VSF3 [P21/c] by r²SCAN+U shifted to the HSE06 gap → refractive index at 589 nm (at 7° from c) 2.18, refractive index at 589 nm (along b) 3.20, refractive index at 589 nm (nearly perpendicular to the bc plane) 3.26
Nd(NO₃)(SO₄)·3H₂O [P2₁/m, no. 11] by r²SCAN+rVV10 shifted to the HSE06 gap → refractive index at 589 nm (at 25° from a) 1.55, refractive index at 589 nm (along b) 1.67, refractive index at 589 nm (at 22° from c) 1.69
AgSnAsS₄ [Imma, no. 74] by r²SCAN shifted to the HSE06 gap → refractive index at 589 nm (along a) 3.69, refractive index at 589 nm (along b) 3.72, refractive index at 589 nm (along c) 3.73
Fr₂Pd₃Te₄ [Fmmm, no. 69] by r²SCAN+rVV10 shifted to the HSE06 gap → refractive index at 589 nm (along a) 4.58, refractive index at 589 nm (along b) 4.55, refractive index at 589 nm (along c) 4.17
CeNpS₄ [P4/mmm, no. 123] by r²SCAN shifted to the HSE06 gap → refractive index at 589 nm (across c) 4.34, refractive index at 589 nm (along c) 4.58
Sr₂InO₃Br [P4/nmm, no. 129] by r²SCAN+rVV10 shifted to the HSE06 gap → refractive index at 589 nm (across c) 1.93, refractive index at 589 nm (along c) 1.95
RbNaAs₂O₆ [C2/c, no. 15] by r²SCAN shifted to the HSE06 gap → refractive index at 589 nm (at 5° from c) 1.62, refractive index at 589 nm (along b) 1.65, refractive index at 589 nm (nearly perpendicular to the bc plane) 1.68
ZnPt₃O₆ [Cmmm, no. 65] by r²SCAN shifted to the HSE06 gap → refractive index at 589 nm (along a) 3.18, refractive index at 589 nm (along b) 3.23, refractive index at 589 nm (along c) 2.69
La₂OS₂ [P2₁/c, no. 14] by r²SCAN shifted to the HSE06 gap → refractive index at 589 nm (at 33° from a) 2.43, refractive index at 589 nm (along b) 2.48, refractive index at 589 nm (at 25° from c) 2.49
PbS₂O₃ [Pbca, no. 61] by r²SCAN shifted to the HSE06 gap + spin-orbit coupling → refractive index at 589 nm (along a) 2.24, refractive index at 589 nm (along b) 2.27, refractive index at 589 nm (along c) 2.16
ordered Ca₃Sb₀.₅As₁.₅ [Cmc2₁, no. 36] by r²SCAN+rVV10 shifted to the HSE06 gap → refractive index at 589 nm (along a) 3.19, refractive index at 589 nm (along b) 3.21, refractive index at 589 nm (along c) 3.49
C₂H₄CdCl₂N₄ [P2₁/c, no. 14] by r²SCAN+rVV10 shifted to the HSE06 gap → refractive index at 589 nm (perpendicular to the bc plane) 1.68, refractive index at 589 nm (along b) 1.78, refractive index at 589 nm (along c) 1.99
C₃H₉NOSi [P2₁/c, no. 14] by r²SCAN+rVV10 shifted to the HSE06 gap → refractive index at 589 nm (at 16° from c) 1.56, refractive index at 589 nm (along b) 1.63, refractive index at 589 nm (at 13° from a) 1.69
CsRb(SeH)₂ [Pm, no. 6] by r²SCAN+rVV10 shifted to the HSE06 gap → refractive index at 589 nm (at 43° from c) 1.80, refractive index at 589 nm (along b) 1.82, refractive index at 589 nm (at 30° from a) 1.82
Fr₂MnS₂ [Ibam, no. 72] by r²SCAN+rVV10 shifted to the HSE06 gap → refractive index at 589 nm (along a) 2.11, refractive index at 589 nm (along b) 2.11, refractive index at 589 nm (along c) 2.24
Ag₂Al₂TeS₃ [C2, no. 5] by r²SCAN shifted to the HSE06 gap → refractive index at 589 nm (along a) 2.49, refractive index at 589 nm (along b) 2.53, refractive index at 589 nm (perpendicular to the ab plane) 2.59
GdCo₂CmO₆ [Pmc2₁, no. 26] by r²SCAN+U shifted to the HSE06 gap → refractive index at 589 nm (along a) 2.56, refractive index at 589 nm (along b) 2.55, refractive index at 589 nm (along c) 2.58
C₁₄H₁₉CrNO₂S₂ [P1̄, no. 2] by r²SCAN+rVV10 shifted to the HSE06 gap → refractive index at 589 nm (at 49° from a) 1.85, refractive index at 589 nm (at 38° from b) 1.88, refractive index at 589 nm (at 25° from c) 1.95
UO₂F₂ [R3̄m, no. 166] by r²SCAN shifted to the HSE06 gap + spin-orbit coupling → refractive index at 589 nm (across c) 1.59, refractive index at 589 nm (along c) 1.89
KBiSn2F8 [P2/m] by r²SCAN+rVV10 shifted to the HSE06 gap → refractive index at 589 nm (along a) 1.82, refractive index at 589 nm (along b) 1.82, refractive index at 589 nm (perpendicular to the ab plane) 1.95
Mg₂AuGaSe₄ [I4̄2m, no. 121] by r²SCAN+rVV10 shifted to the HSE06 gap → refractive index at 589 nm (across c) 2.88, refractive index at 589 nm (along c) 2.69
ordered PtSe₁.₅S₀.₅ [P3̄m1, no. 164] by r²SCAN+rVV10 shifted to the HSE06 gap → refractive index at 589 nm (across c) 5.13, refractive index at 589 nm (along c) 3.07
Ca₅P₈ [C2/m, no. 12] by r²SCAN shifted to the HSE06 gap → refractive index at 589 nm (perpendicular to the ab plane) 3.21, refractive index at 589 nm (along b) 3.41, refractive index at 589 nm (along a) 3.41
CsHg₂UI₆ [R3̄, no. 148] by r²SCAN+U shifted to the HSE06 gap → refractive index at 589 nm (across c) 1.79, refractive index at 589 nm (along c) 1.69